First-principles data

Pd3Zn (Pm-3m) by SCAN (remark: doubtful) => electronic DOS in a window of about ±0.2 eV centered on the Fermi energy 0.980 states/eV per atom
cubic perovskite BaMoO3, -1% uniaxial strain along [001] by LDA (VWN) => electronic DOS in a window of about ±0.2 eV centered on the Fermi energy 0.377 states/eV per atom
Sc3As2S (P-3m1) by r²SCAN => electronic DOS in a window of about ±0.2 eV centered on the Fermi energy 0.299 states/eV per atom, Drude plasma energy ħω_p averaged over directions 4.247 eV, in-plane Drude plasma frequency 4.317 eV, intraband plasma energy for polarisation parallel to the c axis 4.106 eV, orientationally averaged ρλ figure of merit 19.00 10⁻¹⁶ Ω m², ρ_0λ within the basal plane 18.37 10⁻¹⁶ Ω m²
Mg2Zr2Zn (I4/mmm) by r2SCAN+rVV10 => electronic DOS in a window of about ±0.2 eV centered on the Fermi energy 0.647 states/eV per atom
Ba2CuAl (R3m) by GGA-PBEsol => electronic DOS in a window of about ±0.2 eV centered on the Fermi energy 0.827 states/eV per atom, average v_F 2.730 10⁵ m/s, G_H 4.95 GPa, VRH Young's modulus 13.07 GPa, single-crystal elastic constant C11 26.62 GPa, single-crystal elastic constant C12 8.93 GPa
Tl2SnPbSe3 (Cm), on the lattice of Tl2SnPbS3 by optB88-vdW => electronic DOS in a window of about ±0.2 eV centered on the Fermi energy 0.033 states/eV per atom
SrTbZn2Ga2 (P-3m1) by HSE => electronic DOS in a window of about ±0.2 eV centered on the Fermi energy 0.314 states/eV per atom, spin polarization P close to the Fermi level -1.91 %, largest atomic spin magnetic moment 6.088 Bohr magnetons
ZrV2B6 (P6/mmm), on the lattice of NbV2B6 by WC => electronic DOS in a window of about ±0.2 eV centered on the Fermi energy 0.350 states/eV per atom
Hf5Pt3 (P-4m2) by LDA (VWN) => electronic DOS in a window of about ±0.2 eV centered on the Fermi energy 0.726 states/eV per atom
Ta4Nb3 (R-3m) by mBEEF => electronic DOS in a window of about ±0.2 eV centered on the Fermi energy 1.351 states/eV per atom
WAl2 (Cmcm), at 3 GPa by r²SCAN => electronic DOS in a window of about ±0.2 eV centered on the Fermi energy 0.240 states/eV per atom
Sc2ZrIn (P4/mmm), +1% biaxial strain in the (001) plane by r2SCAN+D3(BJ)-ATM => electronic DOS in a window of about ±0.2 eV centered on the Fermi energy 0.856 states/eV per atom, average v_F 3.354 10⁵ m/s, energy difference ΔE with respect to the unstrained lattice 0.838 meV atom⁻¹, mean in-plane normal stress in the tension-positive convention 0.655 GPa
K2AgAuTe2 (P-6m2) by r²SCAN => electronic DOS in a window of about ±0.2 eV centered on the Fermi energy 0.028 states/eV per atom
Cu5Sn (C2) by mBEEF => electronic DOS in a window of about ±0.2 eV centered on the Fermi energy 0.279 states/eV per atom
Ta4Pt3 (P6/mmm), on the lattice of Ta4Co3 by r²SCAN (remark: doubtful) => electronic DOS in a window of about ±0.2 eV centered on the Fermi energy 0.412 states/eV per atom
Ti2CoAl3 (R-3m) by MS-PBEl => electronic DOS in a window of about ±0.2 eV centered on the Fermi energy 0.876 states/eV per atom